Formula	Space group	System	Theory	Remark	Result	experiment
ZrPt3	P63/mmc	-	r2SCAN	-	formation energy per atom -1.10 eV atom⁻¹	-
Zn2TeS	Cm	(010) surface	r2SCAN	-	VBM depth below vacuum 5.77 eV	-
fluorite-type copper dialuminide	-	-	PBEsol	-	volumetric mass density 4.16 g/cc; decomposition energy (negative if stable) -28 meV atom⁻¹; electronic density of states at the Fermi level N(EF) 0.28 per eV per atom	CuAl2 (khatyrkite, I4/mcm): density = 4.42 g/cm³ (calculated from X-ray cell, natural crystal with minor Zn)
FeGaO4	P21/c	-	r2SCAN	-	maximum local moment m_max 2.26 μB; magnetization 0.00 T; energy of the lowest non-ferromagnetic order relative to the ferromagnetic state -18 meV per magnetic atom	-
Ta8N13	Pm	spin-restricted	r2SCAN	-	formation energy per atom -1.24 eV atom⁻¹	-
ThGeO4	I41/amd	-	HSE06	-	theoretical Eg^dir 5.99 eV; bandgap calculated with spin–orbit coupling (SOC) 5.73 eV	-
zircon-type terbium orthoarsenate	-	-	r2SCAN	-	modulus of rigidity 59 GPa; modulus of elasticity in tension 156 GPa	-
Sr2MnSbO6	I4/m	-	r2SCAN	-	volumetric mass density 5.97 g/cc; decomposition energy (negative if stable) -7 meV atom⁻¹; energy of cohesion 5.13 eV atom⁻¹	-
HgZn15Si8O40	P1	-	r2SCAN	-	formation energy per atom -1.82 eV atom⁻¹	-
Ba7Ga32SnO56	C2	-	HSE06	-	bandgap calculated with spin–orbit coupling (SOC) 3.64 eV	-
Ta3Ni	P42/n	-	r2SCAN	-	magnetic moment per atom 0.00 μB/atom	-
CuAlSeS	Cc	-	an optimally tuned hybrid (PBE-based)	-	tuned fraction of short-range exact exchange 26.5 %; second central moment of the Wannier function used in the tuning procedure 3.41 Å²	-
Sc2Rh3Ga	R-3m	(11-23) surface	r2SCAN	on (11−23), C next to Rh and Sc, H to Rh	Ea(CH4(g) dissociative adsorption, r2SCAN) 0.295 eV; r²SCAN barrier height ΔE‡ for dissociating adsorbed CH4 0.56 eV; DFT-r2SCAN transition-state energy for bond cleavage in CH4 0.29 eV; r2SCAN energy of CH4 fragments coadsorbed on neighboring sites -0.72 eV	-
NdPd2As2	I4/mmm	-	r2SCAN	-	formation energy per atom -0.94 eV atom⁻¹	-
lautite (CuAsS)	-	-	HSE06	-	theoretical bandgap 0.57 eV	-
La11ScAu12Bi16	P-4	-	PBEsol	-	magnetic moment per atom 0.00 μB/atom	-
Ga11Si36C36BiN12	Cm	-	r2SCAN	-	formation energy per atom -0.34 eV atom⁻¹	-
Ta3Se4	P63/m	-	r2SCAN+rVV10	-	volumetric mass density 9.53 g/cc; decomposition energy (negative if stable) -2 meV atom⁻¹; energy of cohesion 5.96 eV atom⁻¹; electronic density of states at the Fermi level N(EF) 0.41 per eV per atom	-
Mg4Te3Se	Pmn21	-	r2SCAN+rVV10	-	modulus of rigidity 14 GPa; modulus of elasticity in tension 37 GPa	-
LaSc2Cu9	R-3m	-	r2SCAN	-	volumetric mass density 7.33 g/cc; decomposition energy (negative if stable) 26 meV atom⁻¹; energy of cohesion 4.10 eV atom⁻¹; electronic density of states at the Fermi level N(EF) 0.56 per eV per atom	-
Y2ZnGa3	P3m1	-	r2SCAN	-	B0 77 GPa	-
SrAlSiN3	Cc	-	r2SCAN	-	volumetric mass density 4.19 g/cc; decomposition energy (negative if stable) 5 meV atom⁻¹; energy of cohesion 5.53 eV atom⁻¹	SrAlSiN3 (orthorhombic, Cmc21): density = 4.145 g/cm³ (calculated from X-ray cell)
In2Ga4O9	P-3c1	-	HSE06	-	theoretical Eg^dir 3.78 eV	-
Ta6V7	R-3m	-	r2SCAN	-	atomic volume 15.6 Å3/atom	-